DFT results

We ran r²SCAN+rVV10 on B2F2O2PbS (Cm, no. 8) and found that its average volume per atom is 12.5 Å3/atom.

When B4N5Sc (I-4m2, no. 119) is calculated with PBEsol, the average volume per atom is 7.1 Å3/atom.

When HfW2NbSi4 (Pm) is calculated with r²SCAN, the average volume per atom is 15.1 Å3/atom.

We ran rVV10 on N4Nb2TiW (Pmm2, no. 25) and found that its average volume per atom is 10.7 Å3/atom.